Calculated properties

Compound, Space group, Method, "Fröhlich coupling α of the more strongly coupled carrier, with r2SCAN's phonons"
AcSCl, F-43m, "r2SCAN's bands and phonons, by Fröhlich's formula", 4.1